First-principles data

LDA gives the (0 1 0) surface plane of Sr4BaO5 [C2/m] (7.3 Å thick film) an electron affinity of 0.57 eV.
r²SCAN gives the (0 1 0) surface plane of ZnCs2Si [Cmcm] (11.6 Å thick film) a work function φ of 1.94 eV.
PBEsol predicts that the (1 0 0) surface plane of Tl5LaS4 [C2/m] (16.6 Å thick film) has a surface energy per unit area of 0.10 J m-2.
BEEF-vdW gives Sc6As2S [C2/m] a D(E) averaged from about 0.4 eV below to about 0.4 eV above EF of 0.959 states/eV per atom.
r²SCAN predicts that Ni5Pt2Fe2 [C2/m] has a volume of 12.1 A^3/atom.
r²SCAN gives neutral interstitial argon in VZrI6 [P-31m] (24-atom simulation cell) (remark: not the ground state) a total spin magnetic moment of the cell of 9 μ_B and a largest atomic spin magnetic moment of 2.610 μ_B.
PBEsol predicts that the (100) surface of Hg3ZnTe4 [I-42m] (9.6 Å film) has an electron affinity of 4.13 eV.
r²SCAN predicts that a (110)-oriented film of MoTi2Mg (approximately 9 Å thick, indexed in the ordered unit cell, with Ca on the outermost Mg sites) has a work function φ of 3.46 eV.